DFT results

Compound; System; Theory; Remark; Defect formation energy with the hydrogen-passivated site as the starting structure, charge 0 [eV]; Defect formation energy with the hydrogen-passivated site as the starting structure, charge -1 [eV]
O dangling bond (backed by one Si) near the interface of SiO2 on Si(001) under 1.5% biaxial tension; 5.4 Å into the amorphous SiO2 from interface 1, Fermi level at the VBM of Si, against H2 molecules; HSE06 hybrid DFT; "one site in one model; not checked against measurements"; 3.12; 2.94